Calculated properties

We ran r2SCAN on HSE06 geometries on a N vacancy defect (Vac(N)) in β-Si3N4 (P6_3/m) (charge 0, spin 1/2, on the N site with 3 Si at a mean 1.73 Å, about Cs symmetry, nucleus: N with 3 Si at 1.73 Å, 1.73 Å from the atom with the most spin) and found that its quadrupole coupling eQVzz/h of ¹⁴N is -2.11 MHz and its net spin on the atom (in its Voronoi cell) is 0.072 electrons.